First-principles data

a bilayer of boron phosphide on MoSSe (Se-Mo-S from the bottom) in AbA Ca stacking, sites lettered from the bottom, anions in capitals, strained to a common lattice / r²SCAN+rVV10 (remark: not checked against measurements) / relative energy with respect to AbA Bc stacking 34.34 meV per unit cell / vertical distance between the nearest atomic planes of adjacent layers 3.595 angstrom / potential step ΔV (upper minus lower vacuum) -562.7 mV / rigid-layer breathing mode frequency 49.9 cm^-1 / transferred electron density Δn (bottom layer → top layer) -6.98 ×10¹² cm⁻²